Ir2Si (Pnma)
functional: TM
density of states within about 0.4 eV of the Fermi energy: 0.482 states/eV per atom

BaAgSi (P63/mmc)
functional: GGA-PBEsol
elastic tensor component C33: 70.11 GPa
elastic tensor component C44: 21.71 GPa
Voigt-Reuss-Hill Poisson ratio ν_VRH: 0.321
polycrystalline longitudinal elastic wave velocity vl: 3.774 km/s
vt (polycrystal): 1.938 km/s
θD^el: 215.7 K

Sc4PdGa3 (Pmm2), neutral gallium vacancy (site 3 of 3), periodic cell with 32 atoms
functional: GGA-PBEsol
density of states within about 0.4 eV of the Fermi energy: 0.844 states/eV per atom

In7GaSe8 (Cm)
functional: r²SCAN+D3(BJ)-ATM
CBM effective mass: 0.12 m_0

AgNiO2, (001) thin film, ≈7-Å-thick layer with the outermost Ag substituted by Cu, indices in the ordered crystal's lattice basis
functional: GGA-PBEsol
electron work function: 4.93 eV

YNi3Si2 (P6/mmm)
functional: HSE
remark: doubtful: the cells may be in different spin or electronic states, so their differences needn't come from the stated change
volume: 13.7 Å³ per atom

ZrBr2 (R-3), (10-11) surface plane, d_slab = 14.5 Å
functional: HSE
valence band maximum below the vacuum level: 4.98 eV

Hf2TaNbO8 (Cmm2), neutral hafnium vacancy (site 2 of 2), 24-atom cell, chemical potentials of the pure elements
functional: HSE
remark: doubtful: it includes the strain energy of another functional's geometry
energy of formation: 1.33 eV

MnNiZn6 (P4/mmm)
functional: GGA-PBEsol
a: 5.245 Å
lattice parameter c: 3.703 Å
density: 8.246 g/cm3
average nearest-neighbor distance: 2.601 Å
average distance from Zn to its 12 nearest neighbors: 2.621 Å

Ti2Cr2AlC3 MAX phase
functional: HSE
density of states within about 0.4 eV of the Fermi energy: 0.176 states/eV per atom
degree of spin polarisation around EF: -3.86 %
maximum site-projected spin moment: 2.361 μB

Zr3TiMoC5 (Cm), neutral O interstitial, 30-atom cell
functional: HSE
remark: doubtful: the cells may differ in a second way, such as a distortion that only some of them made, so their differences needn't come from the stated change
density of states within about 0.4 eV of the Fermi energy: 0.107 states/eV per atom

CaPdRhGeP (C2)
functional: GGA-PBEsol
calculated band gap Eg: 0.00 eV

Zr4SnC2Sb (P-6m2), neutral hydrogen interstitial defect, periodic cell with 32 atoms
functional: vdW-DF2
density of states within about 0.4 eV of the Fermi energy: 0.439 states/eV per atom

SrScCuSSe2 (Cmcm), (110) surface plane, d_slab = 11.2 Å
functional: HSE
valence band maximum below the vacuum level: 5.26 eV

Mg4La2PdAu (Amm2), neutral antisite lanthanum on the magnesium sublattice (next to 1 Au, 5 La, 4 Mg and 2 Pd), 32-atom cell, chemical potentials of the pure elements
functional: r²SCAN
energy of formation: 0.79 eV

PtCo2Rh3Al6 (Cmmm)
functional: optB88-vdW
calculated band gap Eg: 0.00 eV

Ag8Si3GeS12 (P1)
functional: r²SCAN
volume: 21.6 Å³ per atom

VW2Si6 (I4/mmm), tantalum substitutional on vanadium, 1 in every 4 substituted
functional: r²SCAN
ΔE_sub: 0.24 eV

Zr2Co2Cu (P4/mbm)
functional: r²SCAN
volume: 15.3 Å³ per atom

NbCoSi (F-43m)
functional: DFT-LDA
directionally averaged hole effective mass (harmonic mean): 0.535 m_0

SnSi3 (P1), neutral silicon vacancy (site 4 of 6), 32-atom simulation cell, Si-rich chemical potentials
functional: DFT-LDA
remark: doubtful: it includes the strain energy of another functional's geometry
energy of formation: 2.41 eV

Co3Pt5 (P4/mmm), (110) surface, 3.8 Å film
functional: GGA-PBEsol
net magnetization: 1.04 μ_B/atom

Co3Cu4 (Imm2), (110) surface, 10.1 Å film
functional: r²SCAN+rVV10
electron work function: 4.92 eV

Ru6CuRhAl16 (C2/m)
functional: vdW-DF-C09
remark: doubtful: it includes the strain energy of another functional's geometry
enthalpy of mixing ΔH_mix from the Immm end members Ru3CuAl8 and Ru3RhAl8: -3.448 meV/atom

TlMnSbI6 (P312), neutral H interstitial, 27-atom cell, from the pure elements
functional: MACE-MPA-0 (machine-learned potential)
energy of formation: 0.98 eV

BaZnIn4 (P21/m)
functional: GGA-PBEsol
a: 4.655 Å
cell length b: 7.499 Å
lattice parameter c: 9.238 Å

Cd6ZnHgS6Te2 (P1)
functional: Stillinger-Weber (force field)
vt (polycrystal): 2.416 km/s
θD^el: 269.4 K

ScHf3Ir12 (P4/mmm)
functional: vdW-DF-cx
density of states within about 0.4 eV of the Fermi energy: 0.839 states/eV per atom

BaMnS2O8 (R-3)
functional: HSEsol
calculated largest energy gap near the Fermi level: 6.166 eV
calculated energy gap between occupied and unoccupied states: 6.166 eV
maximum site-projected spin moment: 4.505 μB

PdNiAu2Sn4 (P2/m), germanium substitutional on tin (6-fold site), 1 in every 16 substituted
functional: r²SCAN
ΔE_sub: 0.45 eV

Sc2S3 (Fddd), (010) surface, 10.3 Å film
functional: vdW-DF3-opt1
remark: doubtful: it includes the strain energy of another functional's geometry
surface energy γ: 0.68 J/m2

Cu2Ni3Ge2 (R-3m)
functional: MACE-MPA-0 (machine-learned potential)
bulk modulus: 139 GPa